Calculated properties

At the vdW-DF3-opt2 level, rhombohedral K3Ag3BiP in R3m, #160 shows a hole eff. mass (directional harmonic avg.) of 0.590 m_0 and a K3Ag3Bi2–K3Ag3P2 mixing energy (R-3m endmembers as reference) of 15.53 meV atom⁻¹.
At the r²SCAN level, tetragonal Cu2MgI4 in I-42m, #121 shows a hole eff. mass (directional harmonic avg.) of 0.875 m_0 and a maximum phonon frequency at Γ (simulation cell) of 269.4 cm^-1.
According to PBEsol, tetragonal KBaSeCl in P4/mmm, #123 (remark: doubtful) has a hole eff. mass (directional harmonic avg.) of 0.483 m_0.
According to PBEsol, tetragonal Na2TlAsSe4 in I-42m, #121 (remark: doubtful) has a hole eff. mass (directional harmonic avg.) of 0.925 m_0.